First-principles data

[mBJ] Mg1 O2 Zn1 (Amm2), H_{i}^{0} defect, 32-atom simulation cell, -0.5% equibiaxial strain parallel to (10-10): calculated widest DOS gap near the Fermi level EF = 2.740 eV, calculated HOMO-LUMO energy gap ΔEHL = 0.000 eV [lab value: Mg0.5Zn0.5O (alloy): band gap = 4.5 eV (film)]
[HSE06@PBE] Nb1 O4 Y1 (P2/c): calculated widest DOS gap near the Fermi level EF = 5.408 eV, calculated HOMO-LUMO energy gap ΔEHL = 5.408 eV [lab value: Nb1 O4 Y1 (C2/c): optical gap = 4.3 eV (luminescence excitation spectrum)]
[revPBE+D3(BJ)] γ-HAlO2 (Cmc21), ε_biaxial = +0.8%, strain plane (010): calculated widest DOS gap near the Fermi level EF = 5.600 eV, calculated HOMO-LUMO energy gap ΔEHL = 5.600 eV
[HSE06@PBE] Ge2 N4 Sn1 (P21/m), Si_{Ge} defect (site 2 of 2), 1 of 8 replaced: calculated widest DOS gap near the Fermi level EF = 2.690 eV, calculated HOMO-LUMO energy gap ΔEHL = 2.690 eV